Calculations on $\mathrm{V_{S}}$ in arsenopyrite (iron arsenic sulfide) with r2SCAN with HSE06 band edges yield a zero phonon line (electron capture at charge +1) of 0.68 eV, a relaxation energy (electron capture at charge +1) of 0.12 eV, a mean phonon energy (electron capture at charge +1) of 27 meV, a lower bound on the Huang Rhys factor (electron capture at charge +1) of 4.3, a classical barrier to nonradiative capture (electron capture at charge +1) of 0.69 eV and an emission peak if radiative (electron capture at charge +1) of 0.56 eV.
With hybrid DFT (HSE06), we obtain for a random alloy of Sr0.75Ca1.25SiO4 (space group P21/c) a computed band gap with spin-orbit coupling of 6.38 eV and a computed gap bowing of 0.70 eV.
Calculations on the (001) surface of PbZrO4 (space group I41/a) (ending in 2 O over PbZr) with DFT (r2SCAN) yield a computed gap at face of 1.85 eV.
Calculations on the C$_{12}$H$_{12}$CdN$_{12}$(001) surface (space group P$\bar{1}$) (outermost layer N, subsurface C (out of CH) and C, from the bulk band edges) with hybrid DFT (HSE06) yield an electron affinity of 2.36 eV.
With hybrid DFT (HSE06), we obtain for $\mathrm{Si_{B}}$ in BaBi$_2$B$_4$O$_{10}$ (space group P2$_1$/c) (site 4e at 0.22 0.58 0.33) a transition level above valence band (+1/-1) of 3.77 eV and a transition level below conduction band (+1/-1) of 0.93 eV.
With hybrid DFT (HSE06), we obtain for Pm on Ca's site in CaLu2O4 (space group Pnma) (remark: 4f levels left out) a transition level above valence band (+1/0) of 4.91 eV, a transition level below conduction band (+1/0) of 0.43 eV, a transition level above valence band (0/-1) of 5.15 eV and a transition level below conduction band (0/-1) of 0.20 eV.
Calculations on the Mg$_2$Cd$_2$Te$_3$Se(11$\bar{1}$) surface (space group C2) (outermost layer Mg, subsurface Te, from the bulk band edges) with r2SCAN+rVV10 yield an electron affinity of 3.89 eV.
Calculations on $\mathrm{O_{i}}$ in columbite titanium dioxide with r2SCAN with HSE06 band edges yield a transition level above valence band (+2/0) of 1.21 eV, a transition level below conduction band (+2/0) of 2.98 eV, a transition level above valence band (0/-2) of 2.35 eV and a transition level below conduction band (0/-2) of 1.85 eV.
Calculations on the Y$_2$AgSe(010) surface (space group Cmcm) (outermost layer Se, subsurface Y) with DFT (r2SCAN) yield a work function of 3.00 eV.
With r2SCAN+rVV10, we obtain for the Rb$_4$CdBr$_6$(01$\bar{1}$2) surface (space group R$\bar{3}$c) (outermost layer half a layer of Rb, subsurface Br, from the bulk band edges) an ionization energy of 5.03 eV.
Calculations on interstitial nickel ($\mathrm{Ni_{i}}$) diffusion in zinc-blende gallium arsenide (space group F$\bar{4}$3m) (charge state 0) with DFT (r2SCAN) yield a migration barrier (in all three dimensions) of 0.46 eV.
With r2SCAN+rVV10 with HSE06 band edges, we obtain for $\mathrm{Zr_{Y}}$ in YCuTe$_2$ (space group P3m1) a zero phonon line (hole capture at charge 0) of 0.68 eV, a relaxation energy (hole capture at charge 0) of 0.13 eV, a mean phonon energy (hole capture at charge 0) of 16 meV, a lower bound on the Huang Rhys factor (hole capture at charge 0) of 8.2, a classical barrier to nonradiative capture (hole capture at charge 0) of 0.56 eV and an emission peak if radiative (hole capture at charge 0) of 0.55 eV.
With r2SCAN with HSE06 band edges, we obtain for $\mathrm{V_{Al}}$ in calcium titanate-type magnesium aluminate an emission width at 300 K (electron capture at charge -2) of 0.80 eV.
With hybrid DFT (HSE06), we obtain for $\mathrm{H_{i}}$ in witherite (barium carbonate) a transition level above valence band (+1/-1) of 3.56 eV and a transition level below conduction band (+1/-1) of 2.71 eV.
With DFT (r2SCAN), we obtain for the (10-11) surface of Mg2Ni3Si (space group R-3m) (ending in half a plane of Ni over Mg) a tensile surface stress averaged over directions of 1.3 N/m.
With r2SCAN with HSE06 band edges, we obtain for $\mathrm{V_{Sn}}$ in BeSnAsP (space group I2$_1$2$_1$2$_1$) (in the growth that favours it most) a formation energy with Fermi level at valence band top (charge +2) of 1.98 eV, a formation energy with Fermi level at valence band top (charge +1) of 1.81 eV, a formation energy with Fermi level at valence band top (charge 0) of 1.96 eV, a formation energy with Fermi level at valence band top (charge -1) of 4.28 eV, a formation energy with Fermi level at valence band top (charge -2) of 5.22 eV and a formation energy with Fermi level at valence band top (charge -3) of 6.45 eV.